Simulation summary

When the reaction RuCl2(CO)3(g) + H2(g) → Ru(s) + 3 CO(g) + 2 HCl(g) is calculated with RPBE//rev-vdW-DF2 (remark: this method missed its lab check, putting depositions too far uphill), the electronic reaction energy is 2.06 eV, the reaction free energy with each gas at 1 bar (200 °C) is -0.10 eV, the reaction free energy with each gas at 1 bar (300 °C) is -0.52 eV and the reaction free energy with each gas at 1 bar (400 °C) is -0.92 eV.
We ran rev-vdW-DF2 on the reaction Mo(PhEt)2(g) + 8 N2H4(g) → Mo(s) + 16 HCN(g) + 18 H2(g) (PhEt: ethylbenzene) (remark: this method missed its lab check, putting depositions too far uphill) and found that its electronic reaction energy is 19.85 eV, its reaction free energy with each gas at 1 bar (200 °C) is -2.12 eV, its reaction free energy with each gas at 1 bar (300 °C) is -5.66 eV and its reaction free energy with each gas at 1 bar (400 °C) is -9.24 eV.